Computed values

PBE+D3 gives Cs3RbH4 [Pm-3m] an average high-frequency dielectric constant of 3.022.
r2SCAN+D3(BJ) gives K2S3 [Cmc21, No. 36] an average high-frequency dielectric constant of 3.870 and a directionally averaged long-wavelength refractive index of 1.967.
LDA gives Li3PSe3S [Cm, No. 8] an average high-frequency dielectric constant of 5.381 and a directionally averaged long-wavelength refractive index of 2.320.
PBEsol gives Ti2GeSiO8 [C2, No. 5] an average high-frequency dielectric constant of 2.695 and a directionally averaged long-wavelength refractive index of 1.641.
PBEsol predicts that Na2BrCl [P4/mmm, No. 123] has an average high-frequency dielectric constant of 2.751, a directionally averaged long-wavelength refractive index of 1.659 and a birefringence (ne − no) of -0.006.
PBEsol gives BaSrZrTiO6 [I-4, No. 82] an average high-frequency dielectric constant of 5.534, a directionally averaged long-wavelength refractive index of 2.352 and a birefringence (ne − no) of 0.009.
PBEsol gives AlN [Fm-3m] an average high-frequency dielectric constant of 5.191. In experiments on AlN (P63mc), the electronic permittivity is 4.6.
r2SCAN predicts that Ga2AlN3 [I-4m2] has an average high-frequency dielectric constant of 5.014, a directionally averaged long-wavelength refractive index of 2.239 and a birefringence (ne − no) of -0.005.